Calculated properties

[HSE06@PBE] double perovskite Ba₂YBiO₆ [Fm3̄m, no. 225]: computed smallest direct gap = 3.556 eV
[AM05] B₆N₅P [Cm, no. 8]: computed smallest direct gap = 2.011 eV
[HSE06] Ga₄P₂AsSb [Pmm2, no. 25]: computed smallest direct gap = 1.258 eV
[PBE] ScAlP₂ [R3m, no. 160]: computed smallest direct gap = 1.862 eV
[HSE06] Mg₂HgZnO₄ [Amm2, no. 38]: computed smallest direct gap = 1.963 eV
[PBE] Sr2PtTeO6 [I4/m]: computed smallest direct gap = 0.312 eV
[LDA] rock-salt CsCl [Fm-3m], -1% biaxial strain in the (001) plane: computed smallest direct gap = 4.697 eV; vs experiment: unstrained CsCl (Pm-3m): band gap = 8.3 eV
[r2SCAN] Y₃InGa₃AlN₈ [Pm, no. 6], ε = +3% along [001], all other strain components zero: computed smallest direct gap = 1.869 eV